PBE0-D3(BJ) on r2SCAN+rVV10 geometries gives the reaction Si-H + HCl → Si-Cl + H2 of one molecule with one Si-H bond in Si52N56H16 supercell representing Si-rich amorphous SiN:H with 13 at% H (one representative 1.48 Å bond, attacked Si coordinated by 1 H and 3 N, leaving H by 1 Si) (remark: the same calculation in r2SCAN+rVV10 missed its lab check on reaction energies; the glass is a bond-switching model) a reaction energy (from the free gas and the empty glass, with the by-product removed to the gas, negative if favourable) of -0.81 eV. r2SCAN+rVV10//rev-vdW-DF2 gives the reaction RuF* → Ru* + F* on Ru/Si-terminated CsCl-type RuSi(110) precovered with 14.4 Ru per nm² (0.97 nm² cell) (remark: this method puts whole depositions too far uphill; the surface itself rearranges; the program warned about an electronic state) a reaction energy (each species adsorbed separately) of -0.23 eV. optB88-vdW//rev-vdW-DF2 predicts that splitting of chemisorbed MoOBr3 into adsorbed MoOBr2 and a bromine adatom on Si-terminated Mo5Si3(110) (remark: this method puts whole depositions too far uphill) has a reaction energy (each species adsorbed separately) of -0.85 eV. PBE0-D3(BJ) on r2SCAN+rVV10 geometries predicts that the reaction Ga-O + HCl → Ga-Cl + H-O of one molecule with one Ga-O bond in amorphous InGaZnO4 (lowest found in a search over such bonds) (remark: the same calculation in r2SCAN+rVV10 missed its lab check on reaction energies; a learned potential made the glass; the search is unsure in glasses with a metal; includes a lasting rearrangement of the glass) has a reaction energy (from the free gas and the empty glass, negative if favourable) of -0.65 eV. rev-vdW-DF2 gives the ZrI2* → ZrI* + I* step on Al-terminated D0₂₃-ZrAl3(110) (remark: this method puts whole depositions too far uphill) a reaction energy (each species adsorbed separately) of 0.10 eV. rev-vdW-DF2//r2SCAN+rVV10 gives the etch step (*N)2(*NH)SiF + HF(g) → (*N)(*NH)SiF2 + *NH (HF breaking the Si-N back bond (to *N), with a neighbouring group of the surface as the proton's relay) on a-Si3N4 with 4.3 NH2/nm² and 4.3 NH/nm² (at the Si atom initially bonded to one F (1.61 Å) and three N (1.70, 1.78, 1.82 Å), 1.82 Å bond cleaved, 1.16 nm² surface cell) (remark: not checked against measurements; its edge-sharing tetrahedra may be unusually reactive; one patch of a glass that a learned potential made; one site of one small amorphous model; the surface is metastable, as it has a lower form) a reaction energy (from the separated reactants to the product) of -1.85 eV. r2SCAN+rVV10//rev-vdW-DF2 gives the reaction RuCp2* + H* → Ru(Cp)* + CpH* on Al/Ru-terminated RuAl(110) (remark: this method puts whole depositions too far uphill; the slab's lower magnetic state isn't used) a reaction energy (each species adsorbed separately) of -1.57 eV. RPBE//rev-vdW-DF2 gives the reaction Ni(CH2CHCH2)(Cp)* → Ni(Cp)* + CH2CHCH2* on Al-terminated Ni2Al3(10-11) (remark: this method puts whole depositions too far uphill) a reaction energy (each species adsorbed separately) of -3.10 eV. r2SCAN+rVV10 predicts that the reaction Y-O + NH3 → Y-NH2 + H-O of one molecule with one Y-O bond in a-Y2O3 (one representative bond of length 2.21 Å between the attacked Y (bound to 6 O) and the departing O (bound to 4 Y, at 94°, 106° and 132° to the bond)) (remark: this method missed its lab check on reaction energies; a learned potential made the glass; other bonds change too; the search is unsure in glasses with a metal; the attacked bond doesn't fully break; includes a lasting rearrangement of the glass) has a reaction energy (from the free gas and the empty glass, negative if favourable) of 1.38 eV. optB88-vdW//rev-vdW-DF2 predicts that I loss from SiICH3* to give SiCH3* and I* on Si-terminated C49-TiSi2(021) (a axis shortest, b axis longest) (remark: not checked against measurements) has a reaction energy (each species adsorbed separately) of -0.67 eV. optB88-vdW//rev-vdW-DF2 predicts that the reaction Si2H6* → 2 SiH3* on Mo(110) precovered with 3.6 Br per nm² (1.12 nm² cell) (remark: not checked against measurements; an adsorbate has partly split; it may split as it lands; an adsorbed state may be short-lived) has a reaction energy (each species adsorbed separately) of -0.32 eV. RPBE//rev-vdW-DF2 gives on-surface decomposition of Ti(N(CH3)2)4* to Ti(N(CH3)2)3* and N(CH3)2* on Si/Ti-terminated Ti5Si3(0001) (remark: this method puts whole depositions too far uphill; the program warned about an electronic state) a reaction energy (each species adsorbed separately) of -0.99 eV. optB88-vdW//rev-vdW-DF2 gives the reaction (CH3)2NNH2* → CH3N(CH3)NH* + H* on Pt(111) (remark: not checked against measurements) a reaction energy (each species adsorbed separately) of 0.12 eV. rev-vdW-DF2 gives the reaction Ru(CH3C(CH2)CHC(CH2)CH2)(dmpd)* → Ru(dmpd)* + CH3C(CH2)CHC(CH2)CH2* on Ru(10-15) (dmpd: 2,4-dimethylpentadienyl) (remark: this method puts whole depositions too far uphill) a reaction energy (each species adsorbed separately) of -0.89 eV. rev-vdW-DF2 gives the reaction BH2OC(CH3)(CHC(CH3)(O))* → BHOC(CH3)(CHC(CH3)(O))* + H* on Rh(100) (remark: not checked against measurements; a lower, chelated state may have been missed; a bond is so stretched that an adsorbate may be little more than its pieces) a reaction energy (each species adsorbed separately) of -0.38 eV. rev-vdW-DF2//r2SCAN+rVV10 predicts that the etch step (*Si)2(*SiCl)GeCl + H(g) → (*Si)(*SiCl)GeHCl + *Si• (H• breaking the Ge-Si back bond, from the Ge side) on Cl-terminated Si0.5Ge0.5(100)-(2×1) with one Cl per dimer atom (before the step the site Ge has bonds of 2.16 (to Cl) and 2.40, 2.41 and 2.46 Å (to Si), of which the 2.41 Å one breaks, 1.22 nm² slab cell) (remark: not checked against measurements; one random arrangement of the alloy) has a reaction energy (from the separated reactants to the product) of -0.91 eV.